Computed values

| crystal | case | functional | remark | result |
|---|---|---|---|---|
| gaseous MgCl(SH) | name: chloro(sulfanyl)magnesium | ωB97X-D3(BJ) | - | Mg-Cl distance 2.175 Å; Mg-S distance 2.268 Å; Cl-Mg-S angle 179 degrees |
| dissociative electron ionisation of an isolated MoO2Cl2 molecule into MoO2Cl⁺, atomic chlorine and 2 outgoing electrons | - | ωB97M-V//ωB97X-D3(BJ) | not checked against measurements | thermochemical threshold energy at 0 K 13.54 eV |
| amorphous Al2O3/amorphous SiO2 heterostructure | O vacancy (charge 0; 1.2 Å into the amorphous Al2O3 from the interface; nearest its centre are Al at 1.6 Å, Al at 1.8 Å and Al at 2.1 Å) in a stack | PBEsol on HSE06 geometries | atoms' shifts narrowly missed their lab check; one small model of the interface | initial-state O 1s binding-energy shift caused by the defect (one atom 2.6 Å from the defect's centre) -0.11 eV; initial-state O 1s binding-energy shift caused by the defect (one atom 2.7 Å from the defect's centre, the 3rd highest in value of 3 sorts there) -0.25 eV; initial-state O 1s binding-energy shift caused by the defect (one atom 2.7 Å from the defect's centre, the 2nd highest in value of 3 sorts there) -0.03 eV; initial-state O 1s binding-energy shift caused by the defect (one atom 2.7 Å from the defect's centre, the highest in value of 3 sorts there) 0.06 eV; initial-state O 1s binding-energy shift caused by the defect (one atom 2.8 Å from the defect's centre, the lower in value of 2 sorts there) 0.00 eV; initial-state O 1s binding-energy shift caused by the defect (one atom 2.8 Å from the defect's centre, the higher in value of 2 sorts there) 0.06 eV |
| amorphous indium zinc oxide with an atomic In:Zn ratio of 1:3 | In atom (bonded to 6 O; 3.48 Å from the defect) at an O vacancy holding two H (charge 0; as two H on metals; the missing O was bonded to 2 In and 2 Zn; nearest metals Zn at 1.9 Å, Zn at 2.3 Å, In at 2.4 Å, In at 2.6 Å and Zn at 2.7 Å) | DFT (r2SCAN) | such values missed their lab check, which had only other elements; a learned potential made the glass; includes a lasting rearrangement of the glass; the sign means little, as η is near 1 | quadrupole coupling C_Q of ¹¹⁵In -161 MHz; field-gradient asymmetry η 0.93 |